Calculated properties

Q: What does LC-ωPBE-D3(BJ)/SMD//B3LYP-D4 give for the aqueous oxidation of the Si-Si bond of Si(OH)-Si across the dimer of a nine-atom cage cut from Si(100) and capped with H (a cluster model of silicon) by peracetic acid (3 extra explicit H2O, [etchant] = 1 M, multistep oxidation pathway) (remark: this method missed its lab check)?
A: The G(reactant complex) − G(separated reactants) at 25 °C is 9.2 kJ mol⁻¹, the relative Gibbs energy of the intermediate adduct (25 °C, separated reactants taken as zero) is 83.8 kJ mol⁻¹, the TS2 free energy at 25 °C referenced to infinitely separated reactants (Si-O bond making, Si-Si and O-O bond breaking) is 95.5 kJ mol⁻¹ and the Gibbs free energy of the product complex relative to the separated reactants at 25 °C is -490.7 kJ mol⁻¹.

Q: What does r2SCAN-D4/SMD//B3LYP-D4 give for Ge-Si bond breaking by OH⁻(aq) in SiGe modeled as a Ge(SiH3)F2-SiH3 cluster (1 M etchant, 3 more waters treated explicitly, associative channel) (remark: this method missed its lab check)?
A: The G(reactant complex) − G(separated reactants) at 25 °C is 19.3 kJ mol⁻¹, the relative Gibbs energy of the intermediate adduct (25 °C, separated reactants taken as zero) is -44.4 kJ mol⁻¹, the Gibbs free energy of TS2 (Ge–Si bond cleavage with H transfer) relative to the separated reactants at 25 °C is 65.1 kJ mol⁻¹ and the Gibbs free energy of the product complex relative to the separated reactants at 25 °C is -74.8 kJ mol⁻¹.

Task: estimate the PBE0-D3(BJ)/SMD//B3LYP-D4 result for Si-O bond breaking by OH⁻(aq) in SiO2 modeled as a Si(OH)2F-OSiH3 cluster (1 further explicit water, etchant at 1 mol/L, associative path) (remark: this method missed its lab check; with so few waters the separated reactants lie too high, so the etchant seems too reactive).
Answer: G(reactant complex) − G(separated reactants) at 25 °C -45.4 kJ mol⁻¹, ΔG at 25 °C from the separated reactants to the first transition state (Si–O bond formation with hydrogen transfer) 6.9 kJ mol⁻¹, relative Gibbs energy of the intermediate adduct (25 °C, separated reactants taken as zero) -48.6 kJ mol⁻¹, ΔG(isolated reactants → transition state 2) for cleavage of the Si–O bond at 25 °C -17.3 kJ mol⁻¹ and Gibbs free energy of the product complex relative to the separated reactants at 25 °C -46.7 kJ mol⁻¹

Q: What does ωB97M-V/SMD//B3LYP-D4 give for Si–O bond cleavage in SiF3-OSiH3 (a cluster model of SiO2) by HCl in aqueous solution (3 more waters included explicitly, 1 mol dm⁻³ etchant with its components already associated, proceeds associatively) (remark: this method missed its lab check)?
A: The G(reactant complex) − G(separated reactants) at 25 °C is 21.8 kJ mol⁻¹, the Gibbs energy of activation Δ‡G for TS1 measured from the isolated reactants (formation of the Si-O bond, 25 °C) is 40.4 kJ mol⁻¹, the Gibbs energy change from the separated reactants to the first intermediate (adduct) at 25 °C is 32.2 kJ mol⁻¹, the Gibbs free energy change from the isolated reactants to the second transition state (hydrogen transfer) at 25 °C is 62.8 kJ mol⁻¹, the relative Gibbs energy of the adduct INT2 (25 °C, separated reactants as zero) is 39.7 kJ mol⁻¹ and the ΔG of TS3 vs. separated reactants (Si-Cl bond forming, 2 H transfers, 25 °C) is 65.4 kJ mol⁻¹.

Task: estimate the ωB97M-V/C-PCM//B3LYP-D4 result for the aqueous cleavage of the Ge-H bond of GeH(GeH3)2-H (a cluster model of germanium) by HF2⁻ (6 further explicit waters, etchant at 1 mol/L, direct path with no adduct) (remark: this method missed its lab check).
Answer: G(reactant complex) − G(separated reactants) at 25 °C 39.4 kJ mol⁻¹, free energy barrier measured from the isolated reactants at 25 °C for forming Ge–F and breaking Ge–H with H transfer 143.6 kJ mol⁻¹ and Gibbs free energy of the product complex relative to the separated reactants at 25 °C 24.5 kJ mol⁻¹

Q: What does LC-ωPBE-D3(BJ)/SMD//B3LYP-D4 give for Si cluster model Si(SiH3)3-H undergoing Si-H oxidation by HOCl in water (3 additional explicit water molecules, 1 M etchant, single-step oxidation) (remark: this method missed its lab check)?
A: The G(reactant complex) − G(separated reactants) at 25 °C is 28.4 kJ mol⁻¹, the Gibbs energy of the transition state relative to the separated reactants (Si-O forms, H-O forms, Si-H breaks, O-Cl breaks and 2 H transfers, 25 °C) is 170.2 kJ/mol and the Gibbs free energy of the product complex relative to the separated reactants at 25 °C is -316.5 kJ mol⁻¹.

Task: estimate the r2SCAN-D4/SMD//B3LYP-D4 result for the aqueous cleavage of the Si-C bond of Si(OH)3-CH2SiH3 (a cluster model of SiC or SiCO) by water (no further explicit waters, etchant at 1 mol/L, direct path with no adduct) (remark: this method missed its lab check).
Answer: G(reactant complex) − G(separated reactants) at 25 °C 5.4 kJ mol⁻¹, Gibbs energy of the transition state relative to the separated reactants (Si-O forms, Si-C breaks and H transfer, 25 °C) 187.2 kJ/mol and Gibbs free energy of the product complex relative to the separated reactants at 25 °C -71.4 kJ mol⁻¹

Task: estimate the ωB97M-V/C-PCM//B3LYP-D4 result for the aqueous acid etch step on an oxidized Hf nitride surface (cluster Hf(OH)3-NHHf(OH)3, Hf-N bond hydrolyzed with H3O⁺) (with 3 extra water molecules treated explicitly, 1 mol L⁻¹ etchant, via hydrolysis) (remark: this method missed its lab check; includes the metal's uptake of water; the metal may hold too few waters; forms with a further bridge, which can be much lower, were left out).
Answer: G(reactant complex) − G(separated reactants) at 25 °C -203.0 kJ mol⁻¹ and Gibbs free energy of the product complex relative to the separated reactants at 25 °C -273.1 kJ mol⁻¹